Simulation summary

formula & case & method & remark & result \\
\hline
the gas-phase oxidative addition RhCl3 + CH4 → RhH(CH3)Cl3 & - & ωB97X-D3(BJ) & a species has a lower, rearranged form; a species is a high-lying triplet, not what would really form & interatomic distance of the former C–H bond in the product 2.90 angstrom; Mayer bond order between the formerly bonded C and H atoms in the product 0.00; d(Rh–C) of the new bond in the product 2.02 angstrom; Mayer bond order (MBO) of the newly formed Rh–C bond in the product 0.98; d(Rh–H) of the new bond in the product 1.54 angstrom; Mayer bond order (MBO) of the newly formed Rh–H bond in the product 0.84 \\
the transition state of the gas-phase abstraction Ir(acac)(cod) + CH3 → Ir(cyclo[CH2CH2CHCHCH2CHCHCH])(acac) + CH4 & doublet path; acac: acetylacetonate, cod: 1,5-cyclooctadiene & ωB97X-D3(BJ) & - & r_C–H (breaking bond) 1.28 angstrom; Mayer bond order of the breaking C–H bond 0.55; forming C–H bond length 1.43 angstrom; MBO(C···H) for the bond being formed 0.49 \\
gas-phase abstraction W((CH3)3CN)2(N(CH3)2)2 + OH → W((CH3)3CN)2(CH3NCH2)(N(CH3)2) + H2O & - & ωB97X-D3(BJ) & - & C–H interatomic distance for the bond that reacts in the first reactant 1.10 angstrom; MBO of the reacting C–H bond in reactant 1 0.95; Hirshfeld charge of W in the first reactant 0.65 e; net atomic charge on the first reactant's reaction-site C from Hirshfeld population analysis -0.07 e \\
reactant complex of the gas-phase abstraction Co(Me-amd)2 + OH → Co(CH3NC(CH2)NCH3)(Me-amd) + H2O & quintet; Me-amd: N,N'-dimethylacetamidinate & ωB97X-D3(BJ) & - & C-H bond length (bond that breaks during the reaction) 1.10 angstrom; MBO(C–H) for the bond broken during the reaction 0.94; d(O–H) for the bond formed by the reaction 5.47 angstrom; Mayer bond order of the O–H bond formed in the reaction 0.00 \\
the transition state of the gas-phase oxidative addition Pt(acac)2 + CH4 → PtH(acac)2(CH3) & singlet path, step 1 of 2; acac: acetylacetonate & ωB97X-D3(BJ) & - & C-H bond length (bond that breaks during the reaction) 1.12 angstrom; MBO(C–H) for the bond broken during the reaction 0.88; d(Pt–C) for the bond formed by the reaction 2.57 angstrom; Mayer bond order of the Pt–C bond formed in the reaction 0.21; d(Pt–H) for the bond formed by the reaction 2.04 angstrom; Mayer bond order of the Pt–H bond formed in the reaction 0.12 \\
bimolecular gas-phase abstraction step Cl + Al(C2H5)3 → Al(CH3CH)(C2H5)2 + HCl & - & ωB97X-D3(BJ) & - & C–H interatomic distance for the bond that reacts in the first reactant 1.11 angstrom; MBO of the reacting C–H bond in reactant 1 0.90; Hirshfeld charge of Al in the first reactant 0.57 e; net atomic charge on the first reactant's reaction-site C from Hirshfeld population analysis -0.26 e \\
gas-phase abstraction Si(CH3)3(N(CH3)2) + CF3 → Si(CH2)(CH3)2(N(CH3)2) + CHF3 & - & ωB97X-D3(BJ) & - & C-H distance (new bond, second product) 1.10 angstrom; C–H Mayer bond order in the second product (new bond) 0.99; q_Hirshfeld(C) in product 2 0.21 e \\
reactant complex of the gas-phase abstraction Ir(acac)(cod) + CH3 → Ir(CH3C(O)CHC(CH2)O)(cod) + CH4 & doublet; acac: acetylacetonate, cod: 1,5-cyclooctadiene & ωB97X-D3(BJ) & - & C-H bond length (bond that breaks during the reaction) 1.10 angstrom; MBO(C–H) for the bond broken during the reaction 0.95; d(C–H) for the bond formed by the reaction 4.45 angstrom; Mayer bond order of the C–H bond formed in the reaction 0.00 \\